We ran HISS+SOC on the (11-20) surface of SrSnTeO6 (P312) (10.7 Å film) and found that its calculated minimum direct energy gap is 4.397 eV. Experimentally, Al0.5In0.5N (alloy, wurtzite, P63mc) has an optical gap of 2.56 eV (film, sputtered on sapphire, degenerate n-type 10^20-10^21 cm-3, Burstein-Moss shifted). When InAlN2 (010) (Pna21) (16.6 Å thick layer) is calculated with HSEsol, the calculated minimum direct energy gap is 2.507 eV. We ran HSE06 on InSnBr3 (R3c) and found that its calculated minimum direct energy gap is 2.104 eV. We ran HSE06 on the (001) surface of InRhO3 (Pnma) (5.3 Å film) and found that its calculated minimum direct energy gap is 2.160 eV. We ran r2SCAN+SOC on Cs2PbF2Cl2 (100) (I4/mmm) (12.2 Å thick layer) and found that its calculated minimum direct energy gap is 3.086 eV. We ran HISS on InGa4AsSb4 (Cm) and found that its calculated minimum direct energy gap is 0.750 eV and its orientationally averaged effective hole mass (harmonic average) is 0.099 m₀. We ran HISS on Pb2SnSTe2 (P3m1) and found that its calculated minimum direct energy gap is 0.908 eV. When a (11-20) thin film of HgZnS2 (around 8 Å in thickness, indices relative to the ordered structure's axes, outermost S exchanged for Te) is calculated with HSEsol, the calculated minimum direct energy gap is 2.313 eV. We ran HSE06 on PbSnS2 (100) (Pmmn) (4.1 Å thick layer) and found that its calculated minimum direct energy gap is 2.312 eV. Experimentally, bulk CdO (Fm-3m) has a smallest direct gap of 2.28 eV. When cadmium(II) oxide (101) (I4/mcm) (8.0 Å thick layer) is calculated with HSE06, the calculated minimum direct energy gap is 2.004 eV. We ran TASK on rubidium uranate (100) (I4/mmm) (6.5 Å thick layer) and found that its calculated minimum direct energy gap is 0.378 eV. When K2Ti2O5 (C2/m) is calculated with HSE06, the calculated minimum direct energy gap is 5.197 eV.